Simulation summary

Calculations on Ba2Ru2Ga5 intermetallic [P4/mmm] with DFT (r2SCAN) yield a mean Ba Bader volume of 29.6 Å3, a mean Ru Bader volume of 27.6 Å3 and a mean Ga Bader volume of 24.1 Å3.

With DFT (r2SCAN), we obtain for NaEuB12 [Fm-3m] a mean Na Bader volume of 8.9 Å3, a mean Eu Bader volume of 17.6 Å3 and a mean B Bader volume of 9.7 Å3.

Calculations on NaLi4Pa3Se8 [R-3m] with DFT (r2SCAN) yield a mean Na Bader volume of 8.9 Å3, a mean Li Bader volume of 4.1 Å3, a mean Pa Bader volume of 21.5 Å3 and a mean Se Bader volume of 36.4 Å3.

With DFT (r2SCAN), we obtain for BiMnIn2S6 (bismuth manganese indium sulfide) [P-1] a mean Bi Bader volume of 22.1 Å3, a mean Mn Bader volume of 10.5 Å3, a mean In Bader volume of 19.1 Å3 and a mean S Bader volume of 28.3 Å3.

Calculations on Cu2CrF6 [Pnnm] with r2SCAN+U yield a mean Cu Bader volume of 10.9 Å3, a mean Cr Bader volume of 7.6 Å3 and a mean F Bader volume of 13.9 Å3.

Calculations on W2Mo9 intermetallic [C2/m] with DFT (r2SCAN) yield a mean W Bader volume of 16.7 Å3 and a mean Mo Bader volume of 15.5 Å3.

With DFT (r2SCAN), we obtain for Na2BaCuF8 (sodium barium copper fluoride) [P-1] a mean Na Bader volume of 7.9 Å3, a mean Ba Bader volume of 22.8 Å3, a mean Cu Bader volume of 7.0 Å3 and a mean F Bader volume of 13.7 Å3.

With DFT (r2SCAN), we obtain for Pr2Re3B6 [C2/c] a mean Pr Bader volume of 17.4 Å3, a mean Re Bader volume of 16.2 Å3 and a mean B Bader volume of 9.2 Å3.

Calculations on Mn3Cr2Sn(PO4)6 [P1] with r2SCAN+U yield a mean Mn Bader volume of 8.4 Å3, a mean Cr Bader volume of 8.9 Å3, a mean Sn Bader volume of 9.8 Å3, a mean P Bader volume of 2.8 Å3 and a mean O Bader volume of 14.9 Å3.

With DFT (r2SCAN), we obtain for KCu4Se3 (potassium copper selenide) [P4/mmm] a mean K Bader volume of 20.8 Å3, a mean Cu Bader volume of 13.6 Å3 and a mean Se Bader volume of 26.8 Å3.

Calculations on RhGeTe [P21/c] with DFT (r2SCAN) yield a mean Rh Bader volume of 17.7 Å3, a mean Ge Bader volume of 16.9 Å3 and a mean Te Bader volume of 25.7 Å3.

With r2SCAN+rVV10, we obtain for Rb2YUS4 (rubidium yttrium uranium sulfide) [P2/m] a mean Rb Bader volume of 27.4 Å3, a mean Y Bader volume of 14.9 Å3, a mean U Bader volume of 21.6 Å3 and a mean S Bader volume of 32.7 Å3.

With r2SCAN+rVV10, we obtain for Li2CaCeBr8 (lithium calcium cerium bromide) [P-1] a mean Li Bader volume of 3.9 Å3, a mean Ca Bader volume of 13.9 Å3, a mean Ce Bader volume of 18.8 Å3 and a mean Br Bader volume of 41.0 Å3.

With DFT (r2SCAN), we obtain for LaIrPt intermetallic [Imma] a mean La Bader volume of 19.0 Å3, a mean Ir Bader volume of 19.7 Å3 and a mean Pt Bader volume of 19.5 Å3.

With DFT (r2SCAN), we obtain for Rh3Pt intermetallic [C2/m] a mean Rh Bader volume of 13.6 Å3 and a mean Pt Bader volume of 15.5 Å3.

With r2SCAN+rVV10, we obtain for Tl4OIF [P21/m] a mean Tl Bader volume of 31.8 Å3, a mean O Bader volume of 15.5 Å3, a mean I Bader volume of 44.8 Å3 and a mean F Bader volume of 15.8 Å3.

With DFT (r2SCAN), we obtain for Ta5VW2 [I4/mmm] a mean Ta Bader volume of 16.9 Å3, a mean V Bader volume of 12.7 Å3 and a mean W Bader volume of 19.4 Å3.

Calculations on Ag2MnAsS4 [I-4] with DFT (r2SCAN) yield a mean Ag Bader volume of 22.1 Å3, a mean Mn Bader volume of 13.7 Å3, a mean As Bader volume of 17.7 Å3 and a mean S Bader volume of 26.3 Å3.

With r2SCAN+rVV10, we obtain for C7H6AgI2NS [P21/c] a mean Ag Bader volume of 24.0 Å3, a mean C Bader volume of 10.6 Å3, a mean N Bader volume of 13.8 Å3, a mean H Bader volume of 5.7 Å3, a mean S Bader volume of 25.9 Å3 and a mean I Bader volume of 47.6 Å3.

With r2SCAN+rVV10, we obtain for Rb4CrS4 (rubidium chromium sulfide) [P42/nmc] a mean Rb Bader volume of 29.6 Å3, a mean Cr Bader volume of 10.2 Å3 and a mean S Bader volume of 38.4 Å3.

Calculations on CaIrGaAl [Cmc21] with DFT (r2SCAN) yield a mean Ca Bader volume of 14.1 Å3, a mean Ir Bader volume of 32.9 Å3, a mean Ga Bader volume of 20.0 Å3 and a mean Al Bader volume of 11.9 Å3.

With DFT (r2SCAN), we obtain for Ca3Cu2Ge3 (calcium copper germanide) [Cmcm] a mean Ca Bader volume of 14.1 Å3, a mean Cu Bader volume of 18.6 Å3 and a mean Ge Bader volume of 27.8 Å3.

Calculations on Ba2BiO4 (barium bismuth oxide) [I4/mmm] with DFT (r2SCAN) yield a mean Ba Bader volume of 25.2 Å3, a mean Bi Bader volume of 14.1 Å3 and a mean O Bader volume of 16.0 Å3.

Calculations on MgZn2Ga3 intermetallic [Cmmm] with DFT (r2SCAN) yield a mean Mg Bader volume of 6.0 Å3, a mean Zn Bader volume of 16.6 Å3 and a mean Ga Bader volume of 20.0 Å3.

Calculations on K4HgBr6 [P4/mnc] with r2SCAN+rVV10 yield a mean K Bader volume of 21.2 Å3, a mean Hg Bader volume of 22.2 Å3 and a mean Br Bader volume of 38.9 Å3.

Calculations on Rb2NaErF6 [Fm-3m] with DFT (r2SCAN) yield a mean Rb Bader volume of 25.5 Å3, a mean Na Bader volume of 7.7 Å3, a mean Er Bader volume of 12.2 Å3 and a mean F Bader volume of 16.4 Å3.

Calculations on ScCoAl4 intermetallic [Pmma] with DFT (r2SCAN) yield a mean Sc Bader volume of 12.3 Å3, a mean Co Bader volume of 31.5 Å3 and a mean Al Bader volume of 12.8 Å3.

Calculations on YNiAl intermetallic [Pbcm] with DFT (r2SCAN) yield a mean Y Bader volume of 16.4 Å3, a mean Ni Bader volume of 24.0 Å3 and a mean Al Bader volume of 14.2 Å3.

With r2SCAN+rVV10, we obtain for BiSe2 [C2/m] a mean Bi Bader volume of 24.5 Å3 and a mean Se Bader volume of 30.7 Å3.

Calculations on Ba3PS [P21/m] with r2SCAN+rVV10 yield a mean Ba Bader volume of 35.9 Å3, a mean P Bader volume of 44.4 Å3 and a mean S Bader volume of 38.3 Å3.

Calculations on Hf4Zn3Ga intermetallic [Pmmm] with DFT (r2SCAN) yield a mean Hf Bader volume of 16.6 Å3, a mean Zn Bader volume of 18.4 Å3 and a mean Ga Bader volume of 20.7 Å3.

Calculations on Ti5Co4Rh [P4/mmm] with DFT (r2SCAN) yield a mean Ti Bader volume of 9.8 Å3, a mean Co Bader volume of 16.8 Å3 and a mean Rh Bader volume of 20.0 Å3.